[PBEsol] alpha-cristobalite aluminum phosphate: energy relative to the P6422 structure = -8.12 meV/atom